ScLiBa<sub>2</sub>O<sub>4</sub> [No. 123], -1% biaxial strain in the (001) plane
functional: rigid-ion Morse (force field)
energy difference ΔE with respect to the unstrained lattice: 1.672 meV atom⁻¹
avg. in-plane stress (+ = tension): -1.510 GPa

Fe<sub>4</sub>GeSi<sub>3</sub> [No. 146], -1% biaxial strain in the (0001) plane
functional: GGA-PBE
energy difference ΔE with respect to the unstrained lattice: 3.296 meV atom⁻¹
avg. in-plane stress (+ = tension): -4.504 GPa

CuAl3 [R-3m], +1% biaxial strain in the (11-20) plane
functional: EAM (force field)
energy difference ΔE with respect to the unstrained lattice: 1.899 meV atom⁻¹
avg. in-plane stress (+ = tension): 2.105 GPa

Cu<sub>5</sub>Mo [No. 167], +3% biaxial strain in the (0001) plane, other dimensions held
functional: PET-MAD-S 1.6 (machine-learned potential)
energy difference ΔE with respect to the unstrained lattice: 25.92 meV atom⁻¹
avg. in-plane stress (+ = tension): 10.49 GPa

MnCdO<sub>2</sub> [No. 12], -0.8% uniaxial strain along [100]
functional: PET-OMat-S (machine-learned potential)
remark: doubtful
energy difference ΔE with respect to the unstrained lattice: 0.372 meV atom⁻¹
axial stress under uniaxial loading (tensile positive): -1.132 GPa

TaW6 [I4/mmm], -1.5% biaxial strain in the (001) plane
functional: PET-MAD-S 1.6 (machine-learned potential)
energy difference ΔE with respect to the unstrained lattice: 9.521 meV atom⁻¹
avg. in-plane stress (+ = tension): -6.449 GPa

Cu<sub>4</sub>PtPdCo<sub>2</sub> [No. 99], -0.75% biaxial strain in the (001) plane
functional: EAM (force field)
energy difference ΔE with respect to the unstrained lattice: 0.469 meV atom⁻¹
avg. in-plane stress (+ = tension): -0.818 GPa

Ga4ScAlN6 [Cm], -3.6% uniaxial strain along [001], other dimensions held
functional: PET-MAD-S 1.6 (machine-learned potential)
energy difference ΔE with respect to the unstrained lattice: 14.39 meV atom⁻¹
axial stress under uniaxial loading (tensile positive): -11.07 GPa

LaCsS<sub>2</sub> [No. 166], +3% biaxial strain in the (0001) plane, other dimensions held
functional: GGA-PBE
energy difference ΔE with respect to the unstrained lattice: 14.79 meV atom⁻¹
avg. in-plane stress (+ = tension): 2.461 GPa

Pd<sub>6</sub>GeSi<sub>2</sub> [No. 174], -1.5% biaxial strain in the (0001) plane
functional: MACE-MPA-0 (machine-learned potential)
energy difference ΔE with respect to the unstrained lattice: 2.916 meV atom⁻¹
avg. in-plane stress (+ = tension): -2.172 GPa

zinc-blende ZnS, -2.4% biaxial strain in the (001) plane
functional: GGA-PBE
energy difference ΔE with respect to the unstrained lattice: 7.324 meV atom⁻¹
avg. in-plane stress (+ = tension): -2.287 GPa

wurtzite magnesium telluride, -1% biaxial strain in the (0001) plane
functional: GGA-PBE
energy difference ΔE with respect to the unstrained lattice: 1.356 meV atom⁻¹
avg. in-plane stress (+ = tension): -0.619 GPa

yttrium orthoniobate [No. 119], +2% uniaxial strain along [110], other dimensions held
functional: MACE-MPA-0 (machine-learned potential)
energy difference ΔE with respect to the unstrained lattice: 3.823 meV atom⁻¹
axial stress under uniaxial loading (tensile positive): 3.954 GPa

TiTaN<sub>2</sub> [No. 44], +3% biaxial strain in the (010) plane, other dimensions held
functional: PET-OMat-S (machine-learned potential)
energy difference ΔE with respect to the unstrained lattice: 38.97 meV atom⁻¹
avg. in-plane stress (+ = tension): 18.82 GPa

α-stannous sulfide, +2.4% biaxial strain in the (100) plane
functional: LDA
energy difference ΔE with respect to the unstrained lattice: 7.248 meV atom⁻¹
avg. in-plane stress (+ = tension): 1.963 GPa

SnTi<sub>2</sub>Ba<sub>3</sub>O<sub>9</sub> [No. 35], +2.4% uniaxial strain along [010]
functional: GGA-PBEsol
energy difference ΔE with respect to the unstrained lattice: 5.880 meV atom⁻¹
axial stress under uniaxial loading (tensile positive): 6.081 GPa